Computed values

Cu in bcc Mo (at the Σ7 (321)[-111] STGB), on Mo sites, solute coverage 5.38 atoms/nm² by LAK + Landauer transport (remark: the same calculation in r2SCAN missed its lab check on pure metals' clean boundaries; may not be converged) -> specific resistance added to the clean boundary's 0.29 fΩ m², specific resistance 1.09 fΩ m², mean electron reflection probability 55.6 %, Landauer conductance per area 0.5091 ×10¹⁵ S/m²